Relaxed structures from a DFT study of interstitial Ag at the perfect screw dislocation in Si (Fd-3m)

They can include metastable forms and reference structures, such as a clean host or a free molecule. Learned potentials proposed many of the starting structures, and made any amorphous part.

The defect in the dipole's cell (AgSi576, net moment 1 μB), relaxed in r2SCAN:
577
Lattice="20.3435 -18.8596 1.9249 19.8426 18.8596 -1.9245 0 0 15.3992" pbc="T T T"
Si 28.889 9.816 -0.957
Si 13.282 8.969 -0.692
Si 26.655 9.075 -0.732
Si 13.277 6.612 -0.626
Si 15.503 9.773 -0.553
Si 24.412 13.011 -0.576
Si 17.762 5.877 -0.462
Si 24.434 5.931 -0.532
Si 19.98 6.685 -0.451
Si 19.973 9.04 -0.494
Si 22.194 9.846 -0.536
Si 15.503 12.131 -0.521
Si 22.189 12.204 -0.485
Si 17.722 12.934 -0.446
Si 17.789 3.523 -0.321
Si 17.7 15.289 -0.315
Si 19.911 16.106 -0.293
Si 13.569 -0.452 0.049
Si 15.733 0.364 -0.028
Si 39.052 0.387 0.014
Si 19.847 18.458 -0.044
Si 5.596 0.443 0.082
Si 24.647 -3.5 0.396
Si 13.503 -2.811 0.36
Si 5.485 2.787 0.359
Si 34.515 3.472 0.384
Si 26.873 -2.695 0.538
Si 32.291 2.651 0.505
Si 11.318 -3.7 0.644
Si 7.716 3.51 0.608
Si 11.305 -6.019 0.718
Si 7.71 5.885 0.703
Si 29.136 -6.666 0.84
Si 30.014 6.667 0.843
Si 30.019 9.028 0.919
Si 9.054 -6.684 1.043
Si 9.924 6.655 1.049
Si 9.924 9.019 0.969
Si 31.347 -5.891 1.178
Si 27.751 3.657 1.226
Si 27.766 5.986 1.167
Si 12.158 9.768 1.186
Si 25.543 9.853 1.238
Si 31.337 -3.5 1.265
Si 12.202 2.679 1.349
Si 14.408 5.844 1.343
Si 25.544 12.217 1.3
Si 6.763 -2.663 1.377
Si 16.63 6.646 1.437
Si 23.32 6.71 1.404
Si 16.626 9.002 1.387
Si 23.316 9.067 1.372
Si 18.846 9.807 1.43
Si 14.379 12.916 1.39
Si 4.545 -3.486 1.499
Si 33.576 -2.8 1.529
Ag 30.232 -0.486 1.544
Si 25.561 2.798 1.527
Si 14.423 3.487 1.491
Si 21.101 5.906 1.481
Si 18.839 12.162 1.472
Si 21.056 12.969 1.462
Si 10.284 -0.548 1.603
Si 18.913 2.736 1.637
Si 21.124 3.55 1.613
Si 21.029 15.323 1.602
Si 33.435 -0.458 1.824
Si 23.355 -0.378 1.919
Si 2.195 0.418 1.906
Si 12.404 0.355 1.883
Si 18.985 0.386 1.905
Si 25.528 0.446 1.856
Si 35.676 0.367 1.913
Si 16.779 -0.431 1.955
Si 6.676 -0.338 2.027
Si 19.153 -16.121 2.181
Si 21.366 -15.305 2.202
Si 21.28 -3.537 2.21
Si 16.831 -2.784 2.186
Si 21.346 -12.95 2.332
Si 19.087 -6.699 2.338
Si 21.306 -5.892 2.349
Si 14.619 -3.589 2.29
Si 23.493 -2.722 2.258
Si 35.645 2.709 2.263
Si 4.359 3.577 2.284
Si 16.877 -12.22 2.372
Si 23.565 -12.146 2.408
Si 16.872 -9.861 2.423
Si 23.565 -9.788 2.44
Si 19.095 -9.056 2.381
Si 14.63 -5.944 2.42
Si 14.651 -13.023 2.462
Si 25.787 -6.624 2.515
Si 10.154 -2.772 2.511
Si 12.411 -9.09 2.621
Si 25.785 -8.98 2.578
Si 12.415 -6.741 2.629
Si 28.033 -3.484 2.587
Si 31.155 3.474 2.557
Si 28.024 -5.856 2.707
Si 8.812 2.869 2.654
Si 31.147 5.843 2.694
Si 8.71 0.563 2.931
Si 28.892 9.827 2.898
Si 7.934 -5.866 3.034
Si 11.057 5.85 3.041
Si 32.506 -6.737 3.099
Si 28.902 2.879 3.088
Si 26.659 6.712 3.149
Si 26.662 9.072 3.138
Si 7.946 -3.497 3.154
Si 30.226 -2.724 3.248
Si 28.738 0.579 3.225
Si 11.06 3.484 3.182
Si 13.282 6.634 3.225
Si 13.278 8.996 3.157
Si 24.435 5.933 3.326
Si 15.504 9.781 3.295
Si 22.19 9.84 3.31
Si 15.499 12.137 3.325
Si 24.408 13.001 3.262
Si 34.712 -3.588 3.445
Si 17.754 5.869 3.385
Si 19.974 6.678 3.395
Si 19.969 9.034 3.353
Si 22.186 12.197 3.361
Si 17.718 12.941 3.403
Si 36.924 -2.783 3.549
Si 3.395 -2.717 3.48
Si 15.562 2.699 3.473
Si 17.778 3.513 3.523
Si 24.45 3.579 3.453
Si 17.697 15.297 3.536
Si 22.24 2.769 3.56
Si 19.907 16.109 3.56
Si 3.242 -0.377 3.819
Si 26.693 -0.378 3.79
Si 36.863 -0.431 3.784
Si 15.604 0.357 3.829
Si 22.291 0.419 3.827
Si 39.074 0.387 3.832
Si 19.834 18.459 3.824
Si 13.379 -0.459 3.93
Si 20.101 -0.402 3.855
Si 5.406 0.438 3.897
Si 32.476 0.366 3.909
Si 22.492 -16.092 4.1
Si 18.024 -15.345 4.137
Si 17.95 -3.569 4.126
Si 20.162 -2.754 4.105
Si 24.626 -3.5 4.249
Si 13.489 -2.803 4.208
Si 5.471 2.797 4.209
Si 18.002 -12.988 4.276
Si 24.686 -12.929 4.335
Si 20.223 -12.181 4.266
Si 20.217 -9.824 4.308
Si 15.753 -6.727 4.332
Si 22.432 -6.663 4.3
Si 17.971 -5.924 4.257
Si 34.516 3.492 4.254
Si 13.535 -12.244 4.434
Si 15.754 -9.084 4.364
Si 22.439 -9.02 4.351
Si 24.654 -5.859 4.399
Si 26.848 -2.699 4.387
Si 30.379 -0.544 4.394
Si 32.294 2.692 4.404
Si 26.91 -12.148 4.506
Si 13.535 -9.89 4.5
Si 26.911 -9.792 4.519
Si 11.257 -3.525 4.458
Si 7.656 3.686 4.494
Si 11.264 -5.9 4.554
Si 7.669 6.005 4.568
Si 29.149 -6.682 4.693
Si 30.015 6.65 4.689
Si 29.141 -9.041 4.765
Si 9.929 9.025 4.82
Si 30.017 9.014 4.763
Si 9.049 -6.668 4.901
Si 9.922 6.667 4.894
Si 31.401 -6.011 5.011
Si 27.793 5.901 5.037
Si 31.433 -3.685 5.095
Si 27.795 3.53 5.129
Si 12.161 9.77 5.059
Si 25.529 9.872 5.083
Si 6.771 -2.694 5.198
Si 12.212 2.649 5.226
Si 14.407 5.833 5.19
Si 16.625 9 5.234
Si 23.31 9.068 5.221
Si 25.53 12.227 5.151
Si 14.388 12.91 5.249
Si 4.55 -3.502 5.336
Si 14.431 3.47 5.344
Si 21.093 5.908 5.329
Si 16.629 6.641 5.286
Si 23.311 6.712 5.254
Si 18.847 9.807 5.277
Si 18.843 12.164 5.318
Si 21.062 12.973 5.309
Si 33.615 -2.804 5.384
Si 25.569 2.786 5.382
Si 21.04 15.33 5.448
Si 8.689 0.533 5.452
Si 18.903 2.737 5.483
Si 21.114 3.554 5.461
Si 33.677 -0.45 5.717
Si 6.569 -0.371 5.732
Si 18.968 0.386 5.729
Si 25.629 0.442 5.707
Si 16.777 -0.433 5.756
Si 23.421 -0.376 5.777
Si 2.197 0.417 5.801
Si 35.838 0.366 5.777
Si 12.299 0.324 5.876
Si 19.16 -16.123 6.024
Si 21.373 -15.314 6.046
Si 16.823 -2.784 6.026
Si 14.613 -3.594 6.134
Si 21.282 -3.533 6.065
Si 23.496 -2.719 6.119
Si 35.676 2.706 6.108
Si 4.356 3.574 6.139
Si 21.351 -12.958 6.18
Si 16.881 -12.211 6.225
Si 19.096 -9.051 6.233
Si 19.089 -6.695 6.192
Si 21.308 -5.889 6.202
Si 14.659 -13.012 6.325
Si 23.57 -12.155 6.257
Si 16.875 -9.854 6.275
Si 23.563 -9.8 6.289
Si 14.629 -5.948 6.26
Si 12.405 -9.089 6.444
Si 25.791 -9.02 6.422
Si 12.406 -6.732 6.431
Si 25.783 -6.658 6.36
Si 28.008 -3.519 6.42
Si 8.82 2.755 6.361
Si 31.122 3.481 6.439
Si 10.162 -2.882 6.504
Si 28.011 -5.881 6.551
Si 31.134 5.851 6.556
Si 28.888 9.817 6.742
Si 10.265 -0.576 6.78
Si 30.414 -0.618 6.847
Si 7.916 -5.861 6.891
Si 11.041 5.845 6.884
Si 32.511 -6.737 6.991
Si 7.915 -3.496 7.032
Si 30.262 -2.929 6.957
Si 11.028 3.478 7.004
Si 26.644 6.735 6.959
Si 13.285 8.963 7.005
Si 26.652 9.082 6.965
Si 28.911 2.756 7.062
Si 13.278 6.608 7.071
Si 15.505 9.769 7.145
Si 24.409 13.014 7.121
Si 17.76 5.878 7.237
Si 24.431 5.931 7.169
Si 19.977 6.686 7.247
Si 19.971 9.042 7.204
Si 22.192 9.847 7.162
Si 15.508 12.125 7.176
Si 22.187 12.206 7.214
Si 34.726 -3.596 7.304
Si 3.414 -2.717 7.322
Si 15.577 2.708 7.331
Si 24.442 3.576 7.299
Si 17.725 12.932 7.254
Si 36.932 -2.785 7.41
Si 22.23 2.769 7.403
Si 17.787 3.524 7.378
Si 17.708 15.286 7.387
Si 19.916 16.105 7.408
Si 32.444 0.324 7.618
Si 22.264 0.417 7.649
Si 13.568 -0.452 7.747
Si 3.369 -0.374 7.678
Si 20.065 -0.403 7.692
Si 26.656 -0.382 7.718
Si 36.897 -0.436 7.679
Si 15.732 0.366 7.669
Si 39.078 0.389 7.706
Si 19.853 18.457 7.658
Si 5.594 0.442 7.78
Si 22.487 -16.09 7.959
Si 18.042 -15.336 7.984
Si 17.939 -3.565 7.974
Si 20.149 -2.753 7.952
Si 28.765 0.545 8.005
Si 18.013 -12.982 8.123
Si 20.231 -12.178 8.112
Si 22.434 -6.665 8.149
Si 17.963 -5.921 8.107
Si 24.637 -3.509 8.098
Si 13.503 -2.811 8.059
Si 5.483 2.786 8.058
Si 34.528 3.476 8.091
Si 24.688 -12.93 8.194
Si 20.221 -9.823 8.155
Si 15.749 -9.081 8.215
Si 22.442 -9.02 8.198
Si 15.743 -6.724 8.183
Si 24.657 -5.867 8.243
Si 26.858 -2.705 8.243
Si 32.31 2.654 8.218
Si 13.523 -12.229 8.288
Si 13.521 -9.864 8.348
Si 11.318 -3.7 8.343
Si 7.716 3.508 8.307
Si 26.903 -12.132 8.405
Si 26.907 -9.783 8.397
Si 11.305 -6.019 8.417
Si 7.709 5.882 8.403
Si 29.148 -6.683 8.542
Si 30.012 6.675 8.543
Si 29.144 -9.044 8.619
Si 30.02 9.033 8.619
Si 9.053 -6.684 8.741
Si 9.925 9.01 8.671
Si 9.924 6.648 8.75
Si 31.377 -5.949 8.881
Si 27.748 3.687 8.931
Si 27.76 6.008 8.864
Si 12.164 9.744 8.892
Si 25.539 9.862 8.933
Si 31.385 -3.593 8.963
Si 12.202 2.679 9.05
Si 14.407 5.846 9.045
Si 25.541 12.223 8.997
Si 6.762 -2.663 9.077
Si 16.63 6.645 9.138
Si 23.316 6.713 9.102
Si 16.625 9.001 9.088
Si 23.314 9.07 9.07
Si 18.845 9.807 9.13
Si 14.387 12.9 9.092
Si 4.542 -3.484 9.198
Si 33.6 -2.813 9.228
Si 25.563 2.796 9.227
Si 14.423 3.488 9.192
Si 21.097 5.908 9.18
Si 18.838 12.162 9.174
Si 21.056 12.969 9.163
Si 10.284 -0.548 9.302
Si 18.909 2.738 9.337
Si 21.119 3.553 9.313
Si 21.029 15.323 9.306
Si 33.55 -0.465 9.524
Si 23.331 -0.38 9.621
Si 2.199 0.417 9.608
Si 12.404 0.355 9.582
Si 18.974 0.388 9.608
Si 25.497 0.437 9.55
Si 35.751 0.361 9.612
Si 16.771 -0.43 9.656
Si 6.673 -0.338 9.727
Si 19.162 -16.119 9.878
Si 21.371 -15.303 9.9
Si 21.275 -3.539 9.909
Si 16.829 -2.783 9.886
Si 21.348 -12.949 10.032
Si 19.087 -6.699 10.038
Si 21.305 -5.893 10.049
Si 14.617 -3.588 9.99
Si 23.485 -2.722 9.957
Si 35.667 2.705 9.961
Si 4.359 3.576 9.984
Si 16.882 -12.217 10.072
Si 23.566 -12.147 10.107
Si 16.874 -9.859 10.123
Si 23.564 -9.79 10.14
Si 19.096 -9.055 10.08
Si 14.63 -5.943 10.119
Si 14.659 -13.021 10.164
Si 25.788 -6.631 10.212
Si 10.154 -2.771 10.21
Si 12.412 -9.088 10.321
Si 25.784 -8.986 10.277
Si 12.415 -6.739 10.329
Si 28.036 -3.502 10.276
Si 31.159 3.493 10.25
Si 28.025 -5.869 10.4
Si 8.811 2.868 10.355
Si 31.153 5.857 10.393
Si 28.783 0.575 10.493
Si 8.708 0.562 10.631
Si 28.891 9.834 10.596
Si 7.933 -5.864 10.732
Si 11.057 5.849 10.744
Si 32.52 -6.77 10.809
Si 28.911 2.88 10.77
Si 26.65 6.738 10.838
Si 26.657 9.09 10.834
Si 7.945 -3.495 10.853
Si 30.265 -2.818 10.869
Si 11.059 3.483 10.883
Si 13.282 6.632 10.932
Si 13.278 8.993 10.87
Si 24.433 5.938 11.023
Si 15.505 9.777 10.999
Si 22.19 9.841 11.011
Si 15.5 12.133 11.032
Si 24.408 13.001 10.964
Si 34.723 -3.606 11.144
Si 24.448 3.583 11.147
Si 17.754 5.87 11.086
Si 19.973 6.679 11.096
Si 19.969 9.035 11.053
Si 22.186 12.197 11.062
Si 17.718 12.939 11.108
Si 3.395 -2.717 11.182
Si 15.561 2.7 11.174
Si 17.777 3.514 11.225
Si 17.694 15.295 11.243
Si 36.93 -2.789 11.252
Si 22.238 2.773 11.257
Si 19.905 16.108 11.265
Si 26.765 -0.336 11.425
Si 3.24 -0.377 11.524
Si 36.888 -0.436 11.496
Si 15.602 0.358 11.532
Si 22.279 0.423 11.526
Si 32.544 0.368 11.531
Si 39.09 0.385 11.543
Si 19.832 18.458 11.538
Si 30.439 -0.583 11.649
Si 13.378 -0.458 11.632
Si 20.093 -0.401 11.557
Si 5.405 0.438 11.6
Si 22.493 -16.093 11.801
Si 18.038 -15.341 11.837
Si 17.95 -3.568 11.826
Si 20.161 -2.752 11.805
Si 24.637 -3.486 11.94
Si 13.489 -2.802 11.908
Si 5.471 2.796 11.91
Si 34.531 3.493 11.944
Si 18.01 -12.985 11.975
Si 24.686 -12.93 12.035
Si 20.229 -12.177 11.966
Si 20.221 -9.82 12.007
Si 22.443 -9.016 12.05
Si 15.754 -6.724 12.032
Si 22.437 -6.657 11.998
Si 17.972 -5.922 11.957
Si 13.54 -12.236 12.132
Si 15.757 -9.08 12.063
Si 24.66 -5.849 12.094
Si 26.857 -2.664 12.056
Si 32.312 2.688 12.075
Si 26.909 -12.151 12.206
Si 13.539 -9.884 12.199
Si 26.909 -9.796 12.219
Si 11.257 -3.523 12.157
Si 7.656 3.686 12.195
Si 11.264 -5.897 12.253
Si 7.668 6.005 12.269
Si 29.144 -6.689 12.39
Si 30.018 6.664 12.381
Si 29.138 -9.047 12.465
Si 9.927 9.028 12.522
Si 30.019 9.024 12.461
Si 9.049 -6.663 12.599
Si 9.92 6.669 12.595
Si 31.399 -6.034 12.708
Si 27.79 5.927 12.713
Si 31.414 -3.717 12.766
Si 27.788 3.569 12.777
Si 12.155 9.78 12.768
Si 25.53 9.873 12.787
Si 6.772 -2.695 12.898
Si 12.212 2.649 12.928
Si 14.408 5.831 12.895
Si 16.626 8.999 12.937
Si 23.311 9.069 12.921
Si 25.53 12.227 12.853
Si 4.551 -3.502 13.038
Si 14.431 3.469 13.047
Si 21.094 5.909 13.029
Si 16.63 6.641 12.989
Si 23.311 6.713 12.953
Si 18.848 9.806 12.979
Si 18.844 12.163 13.021
Si 14.381 12.912 12.951
Si 21.063 12.973 13.011
Si 33.597 -2.832 13.068
Si 25.574 2.797 13.073
Si 21.04 15.329 13.15
Si 8.689 0.533 13.152
Si 18.905 2.738 13.183
Si 21.115 3.555 13.161
Si 33.658 -0.48 13.384
Si 6.57 -0.371 13.433
Si 18.969 0.387 13.433
Si 25.662 0.45 13.356
Si 16.779 -0.433 13.459
Si 23.443 -0.369 13.454
Si 2.196 0.416 13.51
Si 35.82 0.357 13.472
Si 12.299 0.324 13.578
Si 19.165 -16.124 13.726
Si 21.376 -15.313 13.748
Si 16.825 -2.783 13.727
Si 14.614 -3.592 13.834
Si 21.29 -3.528 13.762
Si 23.507 -2.711 13.812
Si 35.671 2.699 13.805
Si 4.356 3.575 13.841
Si 21.352 -12.957 13.88
Si 16.885 -12.208 13.924
Si 19.1 -9.048 13.932
Si 19.093 -6.691 13.891
Si 21.313 -5.884 13.9
Si 14.664 -13.009 14.021
Si 23.571 -12.154 13.958
Si 16.878 -9.851 13.974
Si 23.564 -9.797 13.989
Si 14.631 -5.946 13.96
Si 12.407 -9.083 14.142
Si 25.791 -9.016 14.121
Si 12.407 -6.727 14.13
Si 25.783 -6.654 14.056
Si 27.996 -3.504 14.093
Si 30.357 -0.582 14.105
Si 8.82 2.756 14.061
Si 31.149 3.502 14.107
Si 28.006 -5.869 14.241
Si 10.163 -2.882 14.204
Si 31.142 5.866 14.246
Si 10.265 -0.576 14.482
Si 7.917 -5.861 14.592
Si 30.24 -2.872 14.582
Si 11.04 5.847 14.585
Si 32.499 -6.721 14.702
Si 7.916 -3.496 14.732
Si 28.921 2.841 14.692
Si 11.028 3.479 14.704
Si 26.65 6.726 14.66
Si 34.705 -3.595 15.002
Si 3.414 -2.718 15.024
Si 15.579 2.706 15.032
Si 24.446 3.577 14.994
Si 36.914 -2.784 15.112
Si 22.236 2.769 15.1
Si 32.346 0.327 15.234
Si 22.29 0.418 15.34
Si 28.74 0.588 15.262
Si 3.372 -0.375 15.381
Si 20.083 -0.401 15.389
Si 26.648 -0.374 15.396
Si 36.859 -0.435 15.39
Si 22.487 -16.09 15.662
Si 18.039 -15.339 15.683
Si 17.944 -3.562 15.673
Si 20.156 -2.751 15.651
Si 18.011 -12.985 15.823
Si 20.23 -12.178 15.812
Si 22.438 -6.66 15.849
Si 17.966 -5.918 15.806
Si 24.688 -12.928 15.895
Si 20.222 -9.822 15.856
Si 15.753 -9.077 15.914
Si 22.443 -9.017 15.898
Si 15.746 -6.721 15.883
Si 24.661 -5.86 15.941
Si 13.53 -12.22 15.982
Si 13.525 -9.858 16.046
Si 26.904 -12.128 16.105
Si 26.907 -9.777 16.096
Si 29.142 -9.032 16.317
